According to r2SCAN+rVV10, a free-standing ZrO2 slab (parent phase: monoclinic P21/c, orientation: (010), cation layers: 6) (bare) (remark: not checked against measurements) has an effective coordination number in cation layer 1 (counted from the surface, mean of both faces) of 5.2, an effective coordination number in cation layer 2 (counted from the surface, mean of both faces) of 6.4 and an effective coordination number in cation layer 3 (counted from the surface, mean of both faces) of 6.5.

According to r2SCAN+rVV10, a free-standing HfO2 slab (parent phase: monoclinic P21/c, orientation: (011), cation layers: 8) (with 3 × (O added as a peroxide) on each face per 37 Å² cell) (remark: not checked against measurements) has an effective coordination number in cation layer 1 (counted from the face with the higher vacuum level) of 7.2, an effective coordination number in cation layer 2 (counted from the face with the higher vacuum level) of 6.5, an effective coordination number in cation layer 3 (counted from the face with the higher vacuum level) of 6.8, an effective coordination number in cation layer 4 (counted from the face with the higher vacuum level) of 6.7, an effective coordination number in cation layer 5 (counted from the face with the higher vacuum level) of 6.7 and an effective coordination number in cation layer 6 (counted from the face with the higher vacuum level) of 6.8.

According to r2SCAN+rVV10, a free-standing (011) film of 8 cation layers cut from polar orthorhombic (Pca21) Hf0.5Zr0.5O2 (polar axis c, Hf and Zr in alternate planes, with 3 NH3 taken up on each face per 37 Å² cell) (remark: not checked against measurements) has an effective coordination number in cation layer 1 (counted from the polarization's positive face) of 6.2, an effective coordination number in cation layer 2 (counted from the polarization's positive face) of 6.9, an effective coordination number in cation layer 3 (counted from the polarization's positive face) of 6.3, an effective coordination number in cation layer 4 (counted from the polarization's positive face) of 6.5, an effective coordination number in cation layer 5 (counted from the polarization's positive face) of 6.4 and an effective coordination number in cation layer 6 (counted from the polarization's positive face) of 6.6.

According to r2SCAN+rVV10, anatase TiO2 (110) (bulk I41/amd, free-standing slab, 12 cation layers) (bare) (remark: not checked against measurements) has an effective coordination number in cation layer 1 (counted from the surface, mean of both faces) of 4.0, an effective coordination number in cation layer 2 (counted from the surface, mean of both faces) of 5.4, an effective coordination number in cation layer 3 (counted from the surface, mean of both faces) of 5.9, an effective coordination number in cation layer 4 (counted from the surface, mean of both faces) of 5.9, an effective coordination number in cation layer 5 (counted from the surface, mean of both faces) of 5.9 and an effective coordination number in cation layer 6 (counted from the surface, mean of both faces) of 5.9.